Simulation summary

compound & space group & functional & result \\
\hline
α-dibasic lead sulfate & - & r²SCAN+rVV10 and r²SCAN & electron Fröhlich coupling constant 4.18; conduction-band polaron binding energy 164 meV; electron polaron effective mass 3.8 m_0; Fröhlich α (holes) 6.73; average LO phonon energy 37 meV \\
CdZnTe2 & I-42d & r²SCAN+rVV10 and r²SCAN & electron Fröhlich coupling constant 0.271; conduction-band polaron binding energy 6.1 meV; electron polaron effective mass 0.10 m_0; Fröhlich α (holes) 0.590; stabilisation energy of the hole polaron 13 meV; average LO phonon energy 22 meV \\
Ba$_{2}$AlF$_{7}$ & C2/c, #15 & r²SCAN & electron Fröhlich coupling constant 4.86; conduction-band polaron binding energy 198 meV; electron polaron effective mass 2.0 m_0; average LO phonon energy 38 meV \\
niobium pentoxide (Nb$_{2}$O$_{5}$) & P2$_{1}$2$_{1}$2$_{1}$, #19 & r²SCAN & electron Fröhlich coupling constant 6.11; average LO phonon energy 81 meV \\
K2NiF4-type barium orthostannate & - & r²SCAN & electron Fröhlich coupling constant 1.99; conduction-band polaron binding energy 109 meV; electron polaron effective mass 0.58 m_0; average LO phonon energy 53 meV \\
Y$_{4}$O$_{4}$Se$_{3}$ & Amm2, #38 & r²SCAN & electron Fröhlich coupling constant 1.34; conduction-band polaron binding energy 52 meV; electron polaron effective mass 0.31 m_0; Fröhlich α (holes) 1.72; stabilisation energy of the hole polaron 63 meV; effective mass of the hole polaron 0.99 m_0 \\
magnesium bromide (MgBr$_{2}$) & P$\bar{3}$m1, #164 & r²SCAN+rVV10 and r²SCAN & electron Fröhlich coupling constant 1.42; conduction-band polaron binding energy 53 meV; electron polaron effective mass 0.38 m_0; Fröhlich α (holes) 3.59; stabilisation energy of the hole polaron 140 meV; average LO phonon energy 37 meV \\
calcium chromate (CaCrO$_{4}$) & I4$_{1}$/amd, #141 & r²SCAN & electron Fröhlich coupling constant 3.24; conduction-band polaron binding energy 189 meV; electron polaron effective mass 2.8 m_0; Fröhlich α (holes) 6.32; average LO phonon energy 56 meV \\